Crystal; Symmetry; System; Theory; Result
Au5AgZn4; P4/mmm; Sn substituting for Zn (8-fold site), 1 in 16; PET-OMat-S (machine-learned potential); substitution energy 0.83 eV
CaGeN; P4/nmm, tetragonal; neutral germanium vacancy defect, 24-atom host supercell, chemical potentials taken from the elemental phases; r2SCAN; formation energy 1.84 eV
Ga2NP(0 1 0) surface; Cm, monoclinic; slab thickness = 3.5 Å; HSE06; electron affinity 2.89 eV
Ca2Au4InAl3; P-4m2, tetragonal; neutral indium antisite on the gold site (site 1 of 3), periodic cell with 30 atoms; r2SCAN; density of states within about 0.4 eV of the Fermi level 0.380 states/eV per atom
VNi2Al; Fm-3m, cubic; -; LDA; density of states within about 0.4 eV of the Fermi level 1.079 states/eV per atom
Sc2SbS(11-20) surface; R3m, rhombohedral; slab thickness = 3.7 Å; HSE06; work function 3.87 eV
SrLa4Ag5(1 1 0) surface; P4/mmm, tetragonal; slab thickness = 10.7 Å; HSE06; density of states within about 0.2 eV of the Fermi level 0.784 states/eV per atom
KInTe2(1 0 0) surface; I4/mcm, tetragonal; slab thickness = 17.1 Å; MGGAC; calculated smallest direct gap 2.156 eV